{"formula": "baddeleyite-type HfO2", "case": "pair made of hydrogen in an interstitial position and an oxygen self-interstitial, net spin moment: 1 μB for charge +2, 0 μB for charge +1, metastable defect configuration for charge +1", "xc": "DFT-r2SCAN", "remark": "the pair isn't bound at some charges; one vibration describes it poorly; one charge is only metastable; from an extrapolated curve; such values missed their lab check", "Huang Rhys factor (charge +2, from the geometry of charge +1)": 37}
{"formula": "alpha-quartz SiO2", "case": "boron in an interstitial position, net spin moment: 1 μB for charge +2, 0 μB for charge +1, metastable defect configuration for charge +1", "xc": "DD-r2SCAN", "remark": "one charge is never the lowest (negative U); one vibration describes it poorly; such values missed their lab check", "Huang Rhys factor (charge +2, from the geometry of charge +1)": 75, "effective phonon energy (charge +2, along the +2/+1 configuration coordinate) [meV]": 42, "Huang Rhys factor (charge +1, from the geometry of charge +2)": 78, "effective phonon energy (charge +1, along the +2/+1 configuration coordinate) [meV]": 29, "emission width at 0 K (electron capture at charge +2) [eV]": 0.56, "emission width at 0 K (hole capture at charge +1) [eV]": 0.69}